Calculated properties

## zinc blende Ga0.75Sc0.25N doped with 16.7% In on the cation sites, stress-free, one quasi-random Ga28Sc12In8N48 cell
GGA-PBEsol results
remark: not checked against measurements
a: 4.664 angstrom

## carborundum (SiC) (P6_3mc), C-site B at the C-core Frank partial dislocation of vacancy character, 4H polytype, Burgers vector 1/4[0001], line along ⟨11-20⟩, fault plane (0001), lowest core structure found, one defect per 12.3 Å of line
HSE06 on r2SCAN geometries results
remark: not checked against measurements
equilibrium charge state q at the dislocation core for E_F = E_VBM + E_g/2: 0.00 e
ground-state charge of the defect in bulk material away from the dislocation, E_F at the middle of the band gap: -1 e
+1/0 charge-state transition energy at the dislocation core, referenced to the bulk valence band edge: 1.26 eV
0/-1 charge-state transition energy at the dislocation core, referenced to the bulk valence band edge: 1.78 eV
Fermi level above the bulk VBM at which the defect in the bulk changes between charge states +1 and 0: 0.01 eV
Fermi level above the bulk VBM at which the defect in the bulk changes between charge states 0 and -1: 0.59 eV

## monoclinic hafnium(IV) oxide, Bi substituting for Hf
HSE06 hybrid DFT results
nearest-neighbour Bi–O distance, charge state +1: 2.05 angstrom
Bi off-site displacement, q = +1: 0.04 angstrom
nearest-neighbour Bi–O distance, charge state -1: 2.15 angstrom
Bi off-site displacement, q = -1: 0.08 angstrom

## BaIr2B2 (I4/mmm), r2SCAN structure
r2SCAN + Boltzmann transport with a constant mean free path results
remark: this method missed its lab check; the bands' parts of the mean Hall coefficient nearly cancel, so unequal scattering could change even its sign
Hall carrier density at 295 K from the absolute value of the average Hall coefficient: 3.86 ×10²² cm⁻³
295 K Hall mobility per nm of MFP: 0.593 cm2/V·s

## clean (100)-oriented TiN surface, surface N atom (bonded to 5 Ti, and to B of the adsorbate; 0.2 Å above the adsorbate-free surface's top heavy atom) beside intact adsorbed BCl3, coverage 0.86 per nm²
RPBE ΔSCF on r2SCAN+rVV10 geometries results
remark: its lab check passed, but had no case like this
BE(N 1s) relative to the Fermi edge with single-line experimental calibration: 397.46 eV
ΔE_B(N 1s) relative to the substrate line: 0.25 eV

## the gas-phase reaction HfCpCl3 + Si(NH2)4 → Hf(NH2)CpCl2 + SiCl(NH2)3, second reactant: a molecular model of an amino group; surface modeled: silicon nitride
PW6B95-D3(BJ)//ωB97X-D3(BJ) results
remark: not checked against measurements; the pair has a much lower bound form, so the molecule may stay on the site instead
molar reaction enthalpy Δ_rH at T = 298 K: 44.1 kJ/mol

## nickel monosilicide (NiSi) (Pnma), diffusion of interstitial Fe, axes b < a < c
r2SCAN meta-GGA results
net Bader charge of the Fe atom in the transition state: -0.28 e
local magnetic moment on Fe in the transition state: 1.83 μB
relaxation volume at the saddle point: 17.4 Å3
minimum Fe-Si distance at the transition state: 2.11 angstrom
minimum Fe-Ni distance at the transition state: 2.47 angstrom

## Si0.5Ge0.5(100)-(2×1), with one Cl on each dimer atom, etch step (*Si)SiCl3 → *SiCl + SiCl2(g) (SiCl2 leaving; once the site has reacted with 2 Cl2), 1.22 nm² cell
ωB97M-V//r2SCAN+rVV10 results
remark: not checked against measurements; includes the strain of a crowded layer; one random arrangement of the alloy
E_rxn to the separated products, best site found: 0.68 eV
reaction energy to the adsorbed products, before desorption: 0.48 eV

## H interstitial at the Σ9 [1-10](114) symmetrical tilt boundary in bcc Mo, one H atom per 0.21 nm² of boundary, pulled along its normal at 0 K with the lateral lattice held, 36-site bicrystal 4.5 Å across at its narrowest with boundaries 14 Å apart, strain counted from the clean bicrystal's length, tension positive
r2SCAN meta-GGA results
σ_n at ε = 0%: -1.5 GPa
σ_n at ε = 3%: 8.9 GPa
σ_n at ε = 6%: 17.4 GPa
σ_n at ε = 9%: 23.7 GPa
σ_n at ε = 12%: 27.7 GPa
σ_n at ε = 13.5%: 27.8 GPa

## InGaZnO4 in the amorphous phase, O atom (bonded to 3 In; 3.17 Å from the defect) at an O vacancy (charge 0; the missing O was bonded to 2 In and 1 Ga; nearest metals Ga at 1.7 Å, In at 1.9 Å, In at 2.7 Å, In at 3.5 Å and In at 3.6 Å)
r2SCAN meta-GGA results
remark: not checked against measurements; a learned potential made the glass; with the core hole its sign may differ
initial-state O 1s binding energy relative to the average for oxygen in the defect-free film: -0.42 eV
defect-induced initial-state shift in the O 1s binding energy of the same atom: -0.04 eV

## CH3CCHC(CH3)O adsorbate on RuAl(100), Al-terminated
rev-vdW-DF2 results
shortest C-Al distance (adsorbate C, surface Al): 2.07 angstrom
shortest O-Al distance (adsorbate O, surface Al): 1.79 angstrom
largest C-C bond length inside the adsorbate: 1.53 angstrom
C–O bond distance in the adsorbate: 1.34 angstrom

## gaseous Si(CH2Ph)(OMe)3, name: (benzyl)trimethoxysilane
ωB97M-V//ωB97X-D3(BJ) results
C 2p contribution to the orbital from which the electron is removed in vertical ionisation: 91 %
RMS radius of the vertically ionized orbital: 2.1 angstrom

## β-Ga2O3 (C2/m), Si on Ga's site, on the 4i site with 4 O neighbours at a mean 1.85 Å
DD-RSH-CAM + a hydrogenic model with r2SCAN's band mass results
remark: the host's gap may be too wide; this method missed its lab check
(+1/0) level relative to the valence band maximum: 5.71 eV
(+1/0) level's depth below the conduction band minimum: 0.03 eV
experiment: Ga2O3 (β, C2/m): defect level below the conduction band = 28.5 meV (single crystal, for Si, donor, donor density 1.43e17 cm-3, CZ bulk, temperature-dependent Hall effect), defect level below the conduction band = 0.031 eV (single crystal, for Si, donor, Si concentration 1.4e17 cm-3, temperature-dependent Hall effect)

## gas-phase bond cleavage in GeH2(CO)⁻ yielding GeH(CO) + H⁻
ωB97M-V//ωB97X-D3(BJ) results
remark: not checked against measurements
dissociation energy at 0 K: 2.54 eV

## the gas-phase reaction La(SH)3 → La(SH)2 + SH
PBE0-D3(BJ) results
remark: not checked against measurements
bond strength as the dissociation enthalpy at T = 298 K: 388.1 kJ/mol
entropy change of the reaction at 298 K and 1 bar: 159 J/(mol K)

## electron-attachment-induced fragmentation of vapor-phase CFBr into CBr⁻ and neutral F
ωB97M-V//ωB97X-D3(BJ) results
remark: not checked against measurements
minimum energy thermochemically required for the reaction at 0 K: 3.62 eV

## Zn2SiO4 glass, reaction Si-O + H2O → Si-OH + H-O of one molecule with one Si-O bond, at one 1.62 Å bond picked for a low transition state, with the attacked Si bonded to 4 O, and the leaving O to 1 Si and 2 Zn at angles of 95° and 142° to the bond
r2SCAN+rVV10 results
remark: a learned potential made the glass; other bonds change too; the attacked bond doesn't fully break; includes a lasting rearrangement of the glass
change in zero-point energy on reaction (from the free molecule and the empty glass): 0.12 eV

## the reaction HCOOH* → CHOH* + O* on Ir(111) precovered with 11.6 F per nm², 1.03 nm² cell
optB88-vdW//rev-vdW-DF2 results
remark: not checked against measurements
energy of reaction with all species adsorbed separately: 0.40 eV

## amorphous In-Ga-Zn oxide (In:Ga:Zn = 5:1:6), In atom (bonded to 5 O at 2.10 to 2.24 Å), defect-free, quenched sample 1
HSE06 on r2SCAN geometries results
remark: such values missed their lab check, which had only other elements; a learned potential made the glass
¹¹⁵In quadrupolar coupling constant C_Q: 338 MHz

## initially bare (110)-oriented rutile SnO2 after replacement of 3.1 × 10¹⁴ O atoms/cm² with 2 Cl per atom removed, 1.29 nm² cell
r2SCAN+rVV10 results
remark: from a provisional projection; sensitive to the slab's thickness
⟨ICOHP⟩ of intact Sn–O back bonds, before modification, surface Sn sites taking up 1 added Cl: -4.66 eV
bond-averaged ICOHP for intact back bonds from surface Sn with 1 added Cl to neighboring O, after modification: -4.54 eV

## C (Fd-3m), F on C's site, charge +2, spin 1/2, about C3v symmetry, nucleus: C with 4 C at 1.47 to 1.57 Å, 1.47 Å from the atom with the most spin, mean of 3 alike
HSE06 hybrid DFT results
A_iso(¹³C): -10.4 MHz
axial component b of the carbon-13 hyperfine tensor (A∥ = a + 2b): 1.12 MHz
spin density integrated over the atom's Voronoi cell: 0.000 electrons
N_s↑ − N_s↓ in the atom's PAW sphere: -0.002 electrons
integrated p spin density inside the atomic PAW sphere: -0.008 electrons

## isolated TiO2(100) slab of 8 cation layers cleaved from bulk anatase (I41/amd), 2×1 cell, with 4 H2O taken up on each face per 72 Å² cell
one-shot HSE06 on r2SCAN+rVV10 orbitals and geometries results
remark: the same calculation in r2SCAN+rVV10 missed its lab check
surface energy γ (mean of both faces, relative to the crystal and free H2O at 0 K): -0.05 J/m2
adsorption energy per H2O relative to the bare film (negative if favorable): -0.824 eV

## zinc monoxide (ZnO), Br substituting for O, charge +1, atom: Zn with 3 O at 1.92 to 1.93 Å and 1 Br at 2.46 Å, 2.5 Å from the defect
HSE06 ΔSCF on r2SCAN geometries results
remark: such values missed their lab check, which had only other elements
Zn 2p core-level shift relative to the perfect crystal: 0.96 eV

## amorphous Si3N4 with surface densities of 4.3 NH2 and 4.3 NH per nm², reaction N-H* + Ru(EtCp)2 → N-Ru(EtCp)* + EtCpH (Ru(EtCp)2 = bis(ethylcyclopentadienyl)ruthenium) at a full inhibitor layer of butylamine (bound by BuNH2 → C4H11N*; 1.7 per nm²), 1.16 nm² cell, gas at 10 Pa
transition-state theory on HSE06-D3(BJ)//r2SCAN+rVV10 results
remark: not checked against measurements; an unconfirmed saddle; its edge-sharing tetrahedra may be unusually reactive; one patch of a glass that a learned potential made; the slab has a lower form; with estimated vibrations
log10 of net reaction events per site per second at 150 °C, disregarding competing reactions: -20.7
log10 of net reaction events per site per second at 250 °C, disregarding competing reactions: -17.0
log10 of net reaction events per site per second at 350 °C, disregarding competing reactions: -14.5

## Si(100)-2×1 saturated with coadsorbed NH2 and H (one pair per dimer, all NH2 on one side of the row), reaction N-H* + SiH(NMe2)3 → N-SiH(NMe2)2* + HNMe2 (first ligand exchange), 1.18 nm² cell
r2SCAN+rVV10 results
length of the newly formed Si–N bond in the product: 1.72 angstrom

## a-HfO2 on a-InGa3Zn2O8, Zn atom (bonded to 2 O at 1.91 to 1.98 Å and 1 In at 2.76 Å; 1.6 Å from the defect's centre; 3.3 Å into the amorphous InGa3Zn2O8 from the interface) at an O vacancy (charge 0; 2.5 Å into the amorphous InGa3Zn2O8 from the interface) in a stack
HSE06 ΔSCF results
remark: atoms' shifts narrowly missed their lab check; one small model of the interface
defect-induced shift in the Zn 2p binding energy of the same atom: 0.19 eV

## non-crystalline In–Ga–Zn oxide with [In]:[Ga]:[Zn] = 10:1:1, O atom (bonded to 4 In; to 3 In without the defect; 3.89 Å from the defect) at an O vacancy holding two H (charge 0; as two H on metals; the missing O was bonded to 3 In and 1 Zn; nearest metals In at 2.1 Å, In at 2.2 Å, Zn at 2.3 Å, In at 3.1 Å and In at 3.2 Å)
HSE06 on r2SCAN geometries results
remark: such values missed their lab check; a learned potential made the glass
¹⁷O quadrupolar coupling constant C_Q: 3.95 MHz

## reaction H2* → 2 H* on Si-terminated ZrSi2(021) (axes c < a < b)
harmonic transition-state theory on RPBE//rev-vdW-DF2 results
log₁₀ of the forward rate constant k_f (s⁻¹) at 200 °C: 10.1
log₁₀ of the forward rate constant k_f (s⁻¹) at 300 °C: 10.6
log₁₀ of the forward rate constant k_f (s⁻¹) at 400 °C: 10.9
log10(k_rev/s⁻¹) at 300 °C, per site at unit coverages: 2.5
log10 of the reactive uptake coefficient per gas-surface collision at T = 300 °C: -5.3

## cubic yttrium sesquioxide (Ia-3), Mo interstitial, in the growth that favours it most, with chemical potentials relative to the elements of 0 eV for Mo
r2SCAN with HSE06 band edges results
remark: a lower state may be missing; an unsure finite-size correction; not checked against measurements
formation energy at the VBM for charge state +6: -8.68 eV
formation energy at the VBM for charge state +5: -7.77 eV
formation energy at the VBM for charge state +4: -6.46 eV
formation energy at the VBM for charge state +3: -5.07 eV
defect formation energy E^f for a mid-gap Fermi level: 3.42 eV

## gas-phase reaction Ga(CH3)3 + HCOOH → Ga(HCOO)(CH3)2 + CH4
transition-state theory with Eckart tunneling on CCSD(T)//ωB97X-D3(BJ) results
remark: the same calculation in ωB97M-V missed its lab check on rates; overstated, as the saddle lies below the reactants; its basis overbinds saddles with such heavy atoms, so the barrier is probably too low
log10 of the high-pressure-limit rate constant (cm³ molecule⁻¹ s⁻¹) at 100 °C: -11.9
log10 of the high-pressure-limit rate constant (cm³ molecule⁻¹ s⁻¹) at 200 °C: -12.4
log10 of the high-pressure-limit rate constant (cm³ molecule⁻¹ s⁻¹) at 300 °C: -12.7
log10 of the high-pressure-limit rate constant (cm³ molecule⁻¹ s⁻¹) at 400 °C: -12.9

## pentatitanium trisilicide (Ti5Si3) (P6_3/mcm), stoichiometric crystal
PBEsol + transition-state theory with r2SCAN vibrations results
remark: the same calculation in r2SCAN missed its lab check on diffusion in compounds; a lower path may exist
E_a(D_f.u., ⊥ c, 300 °C) for net transport of whole formula units, non-tracer: 6.05 eV
log10 of the mass-transport (not tracer) diffusion coefficient of whole formula units in cm²/s at 100 °C in the basal plane: -79.0
log10 of the mass-transport (not tracer) diffusion coefficient of whole formula units in cm²/s at 300 °C in the basal plane: -50.4
log10 of the mass-transport (not tracer) diffusion coefficient of whole formula units in cm²/s at 400 °C in the basal plane: -42.5

## BaZnGe (P6_3/mmc), r2SCAN structure
LAK + Boltzmann transport with a constant mean free path results
remark: the same calculation in r2SCAN missed its lab check; the mean Hall coefficient's sign depends on the scattering that is assumed; so anisotropic that a polycrystal's value can lie far from the mean
ordinary R_H (B ∥ a, B → 0, 295 K): -34.0 ×10⁻¹⁰ m³/C
initial slope dρ_H/dB of the ordinary Hall resistivity at 295 K for B ∥ c (negative if electron-like): 14.2 ×10⁻¹⁰ m³/C
ordinary Hall coefficient R_0 in the weak-field limit at 295 K, averaged over directions (negative for electron-like carriers): -17.9 ×10⁻¹⁰ m³/C